Compound  Case  Method  Remark  Result
IrCl(CO)$_{3}$* → Ir(CO)$_{3}$* + Cl* on Ir(111) precovered with 7.8 O/nm²  A = 1.03 nm²  RPBE//rev-vdW-DF2  -  activation barrier from the adsorbed reactant 0.74 eV; energy of the transition state relative to the gas-phase reactant 0.69 eV; energy of the transition state less that on the clean surface, both relative to the gas 2.13 eV
Cu(C$_{2}$H$_{5}$)* → Cu(C$_{2}$H$_{4}$)* + H* step on the (101) face of Al/Cu-terminated θ-CuAl$_{2}$  -  rev-vdW-DF2  this method missed its lab check  activation barrier from the adsorbed reactant 1.08 eV